Compound	Symmetry	Theory	DOS within ~0.2 eV of E_F [states/eV per atom]	Average band velocity magnitude at E_F [10⁵ m/s]	Unscreened plasma energy averaged over polarisation directions [eV]	Mean ρ_0 × λ over crystal directions [10⁻¹⁶ Ω m²]
AgPdO₂ (silver palladium oxide)	Pmmm	r2SCAN meta-GGA	0.402	3.373	3.187	18.69